* thermal ALD of ZrSi2 on Si-terminated ZrSi2(021) (axes c < a < b) from Zr(N(CH3)2)4, then SiCl4, then H2, doses: 10 Pa for 2 s then 100 Pa for 10 s then 100 Pa for 10 s, with 5 s purges: a mean-field microkinetic model on rev-vdW-DF2 (worse than guessing on published processes) (remark: this model missed its lab check; growth from the precursor alone may be false; the model has no sink for the precursor's carbon, so any that stays limits growth; no growth of ZrSi2, with solid C favoured; that may be false, as this functional puts deposition too far uphill; not yet steady) net number of Si atoms deposited per unit area per cycle at 200 °C 0.074 atoms/nm², net number of Zr atoms deposited per unit area per cycle at 200 °C 0.074 atoms/nm²
* thermal ALD of TiSi2 on Si/Ti-terminated C54-TiSi2(131) (axes a < b < c) from Ti(N(CH3)2)2Cl2, then SiHCl3, then H2, doses: 10 Pa for 2 s then 100 Pa for 10 s then 100 Pa for 10 s, with 5 s purges: a mean-field microkinetic model on RPBE//rev-vdW-DF2 (worse than guessing on published processes) (remark: this model missed its lab check; growth from the precursor alone may be false; the model has no sink for the precursor's carbon, so any that stays limits growth; some by-products' volatility is assumed; saturation is unsure, as dense layers rebuild the surface; no growth of TiSi2, with solid TiN favoured; that may be false, as this functional puts deposition too far uphill) net number of Si atoms deposited per unit area per cycle at 100 °C 0.011 atoms/nm², net number of Ti atoms deposited per unit area per cycle at 100 °C 0.00 atoms/nm²